With revTPSS, we obtain for a sheet of GeP a CBM depth below vacuum of 3.91 eV. Calculations on the (11-20) surface of SnGe2SeTe2 in P3m1 (8.5 Å film) with PBE yield a CBM depth below vacuum of 4.05 eV.